CoMoO3(SeO3)·H2O (P-1) was studied in r²SCAN+U, where its electric field gradient V_zz at Mo equals 8.63 ×10²¹ V/m², its (V_xx − V_yy)/V_zz at the Mo site equals 0.62, its Mo quadrupolar coupling constant C_Q (absolute value) equals 4.59 MHz, its highest zero-field quadrupole resonance frequency of the Mo nuclei equals 1.29 MHz, its electric field gradient V_zz at Se equals -37.5 ×10²¹ V/m² and its (V_xx − V_yy)/V_zz at the Se site equals 0.48.

La2PdCu3Zn4 (P-4m2) was studied in r²SCAN, where its electric field gradient V_zz at La equals -0.38 ×10²¹ V/m², its (V_xx − V_yy)/V_zz at the La site equals 0.47, its La quadrupolar coupling constant C_Q (absolute value) equals 1.90 MHz, its highest zero-field quadrupole resonance frequency of the La nuclei equals 0.397 MHz, its electric field gradient V_zz at Pd equals 8.43 ×10²¹ V/m² and its (V_xx − V_yy)/V_zz at the Pd site equals 0.00.

Within r²SCAN+rVV10, CH5MnO4P (Pnma) is found to have an electric field gradient V_zz at Mn of 1.47 ×10²¹ V/m², a (V_xx − V_yy)/V_zz at the Mn site of 0.93, a Mn quadrupolar coupling constant C_Q (absolute value) of 11.7 MHz, a highest zero-field quadrupole resonance frequency of the Mn nuclei of 3.13 MHz, an electric field gradient V_zz at C of -0.068 ×10²¹ V/m² and a (V_xx − V_yy)/V_zz at the C site of 0.86.

Sc2FeCoGa4 (Pm) was studied in r²SCAN, where its electric field gradient V_zz at Fe equals 4.50 ×10²¹ V/m², its (V_xx − V_yy)/V_zz at the Fe site equals 0.37, its electric field gradient V_zz at Co equals 4.45 ×10²¹ V/m², its (V_xx − V_yy)/V_zz at the Co site equals 0.33, its Co quadrupolar coupling constant C_Q (absolute value) equals 45.2 MHz and its highest zero-field quadrupole resonance frequency of the Co nuclei equals 9.58 MHz.

Within r²SCAN, ordered AgGa0.75Al0.25 (C2/m) is found to have an electric field gradient V_zz at Al of -1.66 ×10²¹ V/m², a (V_xx − V_yy)/V_zz at the Al site of 0.14, an Al quadrupolar coupling constant C_Q (absolute value) of 5.88 MHz and a highest zero-field quadrupole resonance frequency of the Al nuclei of 1.76 MHz.

Within r²SCAN+U, NiSnTeO6 (P-31c) is found to have an electric field gradient V_zz at Ni of -0.088 ×10²¹ V/m², a (V_xx − V_yy)/V_zz at the Ni site of 0.00, a Ni quadrupolar coupling constant C_Q (absolute value) of 0.345 MHz, a highest zero-field quadrupole resonance frequency of the Ni nuclei of 0.172 MHz, an electric field gradient V_zz at Sn of -0.60 ×10²¹ V/m² and a (V_xx − V_yy)/V_zz at the Sn site of 0.00.

Within r²SCAN+rVV10, ordered RbI0.625Br0.375 (R-3m) is found to have an electric field gradient V_zz at Br of 1.01 ×10²¹ V/m², a (V_xx − V_yy)/V_zz at the Br site of 0.90, a Br quadrupolar coupling constant C_Q (absolute value) of 7.56 MHz and a highest zero-field quadrupole resonance frequency of the Br nuclei of 4.26 MHz.

Within r²SCAN+U+rVV10, cobalt(II) tetrafluoroborate (C2/c) is found to have an electric field gradient V_zz at Co of -6.08 ×10²¹ V/m², a (V_xx − V_yy)/V_zz at the Co site of 0.76, a Co quadrupolar coupling constant C_Q (absolute value) of 61.8 MHz, a highest zero-field quadrupole resonance frequency of the Co nuclei of 12.4 MHz, an electric field gradient V_zz at B of -0.83 ×10²¹ V/m² and a (V_xx − V_yy)/V_zz at the B site of 0.05.

Au5Ba5Pd2 (C2/m) was studied in r²SCAN, where its electric field gradient V_zz at Pd equals 9.79 ×10²¹ V/m², its (V_xx − V_yy)/V_zz at the Pd site equals 0.07, its Pd quadrupolar coupling constant C_Q (absolute value) equals 156 MHz and its highest zero-field quadrupole resonance frequency of the Pd nuclei equals 46.8 MHz.

Within r²SCAN+rVV10, Cl8Ga2NaTl (R-3) is found to have an electric field gradient V_zz at Na of -0.098 ×10²¹ V/m², a (V_xx − V_yy)/V_zz at the Na site of 0.00, a Na quadrupolar coupling constant C_Q (absolute value) of 0.248 MHz, a highest zero-field quadrupole resonance frequency of the Na nuclei of 0.124 MHz, an electric field gradient V_zz at Tl of -2.26 ×10²¹ V/m² and a (V_xx − V_yy)/V_zz at the Tl site of 0.00.

SrPtO3 (P63mc) was studied in r²SCAN, where its electric field gradient V_zz at Sr equals 1.01 ×10²¹ V/m², its (V_xx − V_yy)/V_zz at the Sr site equals 0.00, its Sr quadrupolar coupling constant C_Q (absolute value) equals 7.41 MHz, its highest zero-field quadrupole resonance frequency of the Sr nuclei equals 1.24 MHz, its electric field gradient V_zz at O equals -12.7 ×10²¹ V/m² and its (V_xx − V_yy)/V_zz at the O site equals 0.36.

InLa3Pt (P21/m) was studied in r²SCAN, where its electric field gradient V_zz at In equals -9.88 ×10²¹ V/m², its (V_xx − V_yy)/V_zz at the In site equals 0.30, its In quadrupolar coupling constant C_Q (absolute value) equals 184 MHz and its highest zero-field quadrupole resonance frequency of the In nuclei equals 30.5 MHz.